Simulation summary

SrO-terminated, hydroxylated and reconstructed tetragonal SrTiO3(001) surface with two-Sr-bridging OH and lattice OH, after uptake of 1.7 HCl per nm², A = 1.21 nm² per surface cell / r2SCAN+rVV10 (remark: a rebuilt layer, which a real surface needn't reach; from a provisional projection) / mean Cl-Sr ICOHP for added chlorine bonded to 2 Sr: -0.91 eV / mean ICOBI per Cl–Sr bond, added Cl with 2 Sr neighbors: 0.14